{"formula": "Cs2CaCdBr6", "sg": "Fm-3m", "xc": "DFT (r2SCAN)", "remark": "doubtful", "hole mass (harmonic mean over directions) [m_e]": 1.298}